Sc4C3 [I-43d, No. 220], Ta-on-Sc substitution, on 1 of 16 sublattice sites by HSE06 (remark: doubtful: it includes the strain energy of another functional's geometry) => substitution energy 1.45 eV
Al5GaP3Sb3 [Pmm2, No. 25], Ge-on-P substitution (site 2 of 2), on 1 of 6 sublattice sites by LDA (remark: doubtful: it includes the strain energy of another functional's geometry) => substitution energy 1.55 eV
In7GaTe8 [C2], Sn substituting for In (site 5 of 5), 1 in 14 by r²SCAN => substitution energy 1.09 eV
Rh3Ir5 [Cmmm, No. 65], Ag-on-Rh substitution (next to 10 Ir and 2 Rh), on 1 of 12 sublattice sites by PBEsol => substitution energy 1.63 eV
Bi3In4Au3 [P3m1, No. 156], Zn-on-Au substitution (next to 3 Au and 4 In), on 1 of 9 sublattice sites by AM05 (remark: doubtful: it includes the strain energy of another functional's geometry) => substitution energy 0.17 eV
Bi2Sr5O2 [P4/mmm, No. 123], Na-on-Sr substitution (14-fold site), on 1 of 20 sublattice sites by HSE06 (remark: doubtful: it includes the strain energy of another functional's geometry) => substitution energy 2.40 eV
Zn2HgMgSe4 [I-42m, No. 121], Ag-on-Zn substitution, on 1 of 8 sublattice sites by PBEsol => substitution energy 1.85 eV
Mo3TaSe8 [Pmm2, No. 25], P-on-Se substitution (site 3 of 4), on 1 of 16 sublattice sites by rVV10 (remark: doubtful: the cells may differ in a second way, such as a distortion that only some of them made, so their differences needn't come from the stated change) => substitution energy 1.08 eV
ordered Sn0.8Ge0.2Se [I4, No. 79], Pb-on-Ge substitution, on 1 of 4 sublattice sites by LDA (remark: doubtful: it includes the strain energy of another functional's geometry) => substitution energy -0.60 eV
RuAl6 [Cmcm], Pd substituting for Al (site 3 of 3), 1 in 24 by PBEsol => substitution energy -0.96 eV
ordered AlP0.5As0.5 [R3, No. 146], Ge-on-P substitution (site 1 of 2), on 1 of 8 sublattice sites by PBEsol => substitution energy 1.56 eV
ScBa2SbO6 [Fm-3m, No. 225], Sn-on-Sb substitution, on 1 of 4 sublattice sites by HSE06 (remark: doubtful: it includes the strain energy of another functional's geometry) => substitution energy 2.51 eV
orthorhombic perovskite HfSrO3 [Pnma, No. 62], In-on-Hf substitution, on 1 of 8 sublattice sites by r2SCAN+D3(BJ) (remark: doubtful: it includes the strain energy of another functional's geometry) => substitution energy 8.34 eV
Zr5Ge3 [P6_3/mcm, No. 193], Ti-on-Zr substitution (15-fold site), on 1 of 20 sublattice sites by PBEsol => substitution energy 0.61 eV
In2BNP2 [P3m1, No. 156], Ge-on-B substitution, on 1 of 4 sublattice sites by PBEsol => substitution energy 0.14 eV
CuAg6 [I4/mmm, No. 139], Au-on-Ag substitution (site 1 of 3), on 1 of 30 sublattice sites by MACE-MPA-0 (machine-learned potential) => substitution energy -0.17 eV
AlCuPt2 [P4/mmm, No. 123], Ca-on-Pt substitution, on 1 of 16 sublattice sites by GAM => substitution energy 2.33 eV
Ni3S4 [I4_1/amd, No. 141], Cr-on-Ni substitution (4-fold site), on 1 of 12 sublattice sites by r²SCAN => substitution energy 0.30 eV
Al3Rh [P6_3/mmc, No. 194], Ga-on-Al substitution (3-fold site), on 1 of 24 sublattice sites by r²SCAN => substitution energy 0.41 eV
CuAu-ordered InCuS2, Ru-on-In substitution, on 1 of 8 sublattice sites by r2SCAN+rVV10 => substitution energy 2.30 eV
Cu3Au [Pmmm, No. 47], Li-on-Au substitution, on 1 of 8 sublattice sites by PET-MAD-S 1.6 (machine-learned potential) => substitution energy -0.41 eV
Al6CoLa [P4/mmm, No. 123], Ga-on-Al substitution (5-fold site), on 1 of 24 sublattice sites by SCAN+rVV10 (remark: doubtful: it includes the strain energy of another functional's geometry) => substitution energy -0.61 eV
Al2CuIr2MnZr2 [P-4m2, No. 115], Pt-on-Ir substitution (site 1 of 2), on 1 of 8 sublattice sites by r2SCAN+rVV10 => substitution energy -0.14 eV
Cu2Au7 [P-62m, No. 189], Hg-on-Au substitution (12-fold site), on 1 of 21 sublattice sites by MACE-MPA-0 (machine-learned potential) => substitution energy 0.29 eV
α-GeS, Bi-on-Ge substitution, on 1 of 16 sublattice sites by r2SCAN+rVV10 (remark: doubtful) => substitution energy 0.69 eV
Ti2Pd3 [C2/m], Ag substituting for Ti, 1 in 12 by HSE06 (remark: doubtful) => substitution energy 0.89 eV
Ni5AuTe8 [I-4m2, No. 119], Pt-on-Ni substitution (4-fold site), on 1 of 10 sublattice sites by MS1 (remark: doubtful: it includes the strain energy of another functional's geometry) => substitution energy -0.48 eV
Föppl-structure LiO, Sc-on-Li substitution (site 1 of 2), on 1 of 16 sublattice sites by SCAN (remark: doubtful: it includes the strain energy of another functional's geometry) => substitution energy -3.97 eV
alpha-V2Zn3O8, Ir-on-vanadium substitution, on 1 of 4 sublattice sites by r2SCAN+D3(BJ) => substitution energy 8.82 eV
GaPdRhTi [I-4m2, No. 119], In-on-Ga substitution, on 1 of 8 sublattice sites by PBEsol => substitution energy 0.74 eV
Al4PtRu [R-3m, No. 166], Hg-on-Al substitution (4-fold site), on 1 of 16 sublattice sites by HSE06 (remark: doubtful: it includes the strain energy of another functional's geometry) => substitution energy 1.74 eV
pyrite-type PdSe2, Hf-on-Pd substitution, on 1 of 8 sublattice sites by PET-OMat-S (machine-learned potential) => substitution energy -1.34 eV